non-SCC DFTB (tight binding) gives α-quartz silicon(IV) oxide a relative total energy (C2/c phase taken as zero) of -3.39 meV/atom.